First-principles data

crystal & symmetry & system & functional & remark & E$_a$^eff (V_Ir, a axis, 300 °C), formation + migration [eV] & E$_a$^eff (V_Si, a axis, 300 °C), formation + migration [eV] & Q$_{eff}$ ∥ a (300 °C, Ir antisite-vacancy pair, formation + migration) [eV] & Q$_{eff}$ ∥ a (300 °C, Si antisite-vacancy pair, formation + migration) [eV] & total effective activation energy along a for diffusion by vacancy pairs (divacancies) at 300 °C, formation plus migration [eV] & apparent activation energy of a-axis diffusion by the Ir interstitial mechanism at 300 °C, including defect formation and migration [eV] \\
\hline
iridium monosilicide & No. 62 & 0.2 at.% excess Si & r2SCAN + dilute-defect thermodynamics & this method missed its lab check on diffusion in compounds; the perfect crystal would probably distort at 0 K; a lower path may exist; the crystal distorts easily, so it may depend on the cell; may not be converged with the cell's size & 3.16 & 5.09 & 9.88 & 3.49 & 5.15 & 5.81 \\